First-principles data

According to r2SCAN+rVV10, monoclinic NaY(IO$_3$)$_4$ (#9) has a density of 5.05 g/cm³, an energy above competing phases of -6 meV/atom and a cohesive energy of 3.63 eV/atom.

At the r2SCAN meta-GGA level, tetragonal CaLaH$_5$ (#109) shows a net magnetic moment of 0.00 μB per atom.

At the rev-vdW-DF2 level, orthorhombic Ca$_2$InSbTe$_4$ (#65) shows a net magnetic moment of 0.00 μB per atom.

At the DFT (PBEsol) level, cubic RuRhAl$_2$ (#225) shows a resistivity at 300 K of a square wire 8 nm wide of 12.9 μΩ cm.

At the r2SCAN meta-GGA level, Rh2Ga9 (Pc) shows a density of 7.72 g/cm³, an energy above competing phases of 5 meV/atom, a cohesive energy of 3.65 eV/atom and a states at Fermi level of 0.22 per eV per atom.

According to r2SCAN+rVV10, orthorhombic KMn$_2$SbSe (#63) has a net magnetic moment of 0.00 μB per atom.

At the r2SCAN meta-GGA level, KSrSb2O6 (P4/mmm) shows a volume of 13.5 Å³ per atom.

At the HSE06 hybrid DFT level, monoclinic Pb$_2$SnBr$_6$ (#12) shows a calculated least direct gap of 2.78 eV.

At the r2SCAN+rVV10 level, AuCu3-type YPt$_3$ shows a density of 16.50 g/cm³, a cohesive energy of 6.73 eV/atom and a states at Fermi level of 0.714 per eV per atom.

According to r2SCAN+rVV10, rhombohedral Ga$_4$GeSiS$_4$ (#160) has a density-of-states mass of the electrons of 0.50 mₑ, an electron mass in the lightest direction of 0.35 mₑ, an electron mass in the heaviest direction of 0.57 mₑ, an electrons' distance to the next band at their edge of 0.49 eV, a density-of-states mass of the holes of 1.15 mₑ and a hole mass in the lightest direction of 0.27 mₑ.

According to a learned potential, quasi-harmonic to first order, on a structure that the potential relaxed and DFT didn't, Lu2TiNbC4 (P2/m) has a mean linear thermal expansion at 300 K by a learned potential of 7.1 10⁻⁶/K, a mean linear thermal expansion from 300 to 1000 K by a learned potential of 8.3 10⁻⁶/K, a mean Grüneisen parameter at 300 K by a learned potential of 1.72 and a thermal pressure coefficient at 300 K by a learned potential of 4.44 MPa/K.

At the r2SCAN meta-GGA level, orthorhombic holmium scandate (#62) shows an electronic permittivity of 4.35, a lowest optical vibration of 78 cm⁻¹, a highest vibration at Γ, with the longitudinal shift of 705 cm⁻¹, a largest principal refractive index of 2.10 and a largest principal Born charge of Sc of 4.16 e.

According to DFT (PBEsol), monoclinic NaLuHg$_2$O$_4$ (#12) has a calculated band gap of 1.91 eV.

According to a learned potential, on a structure that the potential relaxed and DFT didn't, Hf2Nb2RuZn (P4mm) has a volume by a learned potential, on a structure that it relaxed and DFT didn't of 17.54 Å³ per atom, a formation energy by a learned potential, on a structure that it relaxed and DFT didn't of -0.280 eV per atom and an energy above rivals by a learned potential, on a structure that it relaxed and DFT didn't of 68 meV per atom.

At the phonons alone in r2SCAN, at 300 K level, SrPtSb-type BaPtAs shows a mean free path of electrons at 300 K in r2SCAN of 3.2 nm.

According to r2SCAN, for the best-conducting or the mean polarisation, cubic MgHgPb (#216) (remark: above a zero of ε1 at 0.96 eV that is too damped to count) has an energy of the lowest plasmon for the best-conducting or the mean polarisation of 9.56 eV.

At the r2SCAN+rVV10 level, rhombohedral CaMg$_3$Te$_4$ (#166) shows a net magnetic moment of 0.00 μB per atom.

At the r2SCAN meta-GGA level, trigonal CaTe$_3$ (#152) shows a formation energy of -0.88 eV per atom.

According to r2SCAN+rVV10, trigonal In$_3$Bi$_2$ (#164) has a net magnetic moment of 0.00 μB per atom.

According to r2SCAN meta-GGA, hexagonal ZrMnAs (#189) has a density of 7.32 g/cm³, an energy above competing phases of 26 meV/atom, a cohesive energy of 4.79 eV/atom and a states at Fermi level of 0.51 per eV per atom.

According to r2SCAN meta-GGA, orthorhombic RbNa$_2$ (#74) has a net magnetic moment of 0.00 μB per atom.

According to r2SCAN meta-GGA, cubic magnesium hexafluorozirconate has a formation energy of -3.97 eV per atom.

At the r2SCAN meta-GGA level, Pt2Be2Si (P3m1) shows a net magnetic moment of 0.00 μB per atom.

At the DFT (PBEsol) level, Th2Si(P2O7)3 (P-1) shows a calculated band gap of 5.19 eV.